DFT results

CdZnSe2 (Pnma), (001) surface, ending in Se over Cd / r2SCAN+rVV10 / isotropic surface stress f (tensile positive) -0.4 N/m
(10-10)-oriented Mg3Cu2Zn2P4 surface (P-3m1, #164), outermost layer half a plane of Mg, subsurface CuZnP2 / DFT-r2SCAN / isotropic surface stress f (tensile positive) -0.1 N/m
(0001)-oriented Hf3TaC4 surface (R-3m, #166), outermost layer half a plane of Ta, subsurface C / DFT-r2SCAN / isotropic surface stress f (tensile positive) -2.5 N/m
Hf2Zr2C3 (C2/m), (100) surface, ending in half a plane of C over HfZr / DFT-r2SCAN / isotropic surface stress f (tensile positive) 1.1 N/m
(001)-oriented perovskite ytterbium orthochromite surface, outermost layer 2 O, subsurface O / DFT-r2SCAN / isotropic surface stress f (tensile positive) 1.6 N/m
SrIrP (P213), (110) surface, ending in half a plane of Sr over SrIrP / DFT-r2SCAN / isotropic surface stress f (tensile positive) 0.4 N/m
(100)-oriented Sr3InP3 surface (Pnma, #62), outermost layer P, subsurface Sr / r2SCAN+rVV10 / isotropic surface stress f (tensile positive) 0.7 N/m
(10-11)-oriented strontium titanium trioxide surface (R-3c, #167), outermost layer half a plane of SrO, subsurface O / DFT-r2SCAN / isotropic surface stress f (tensile positive) -0.8 N/m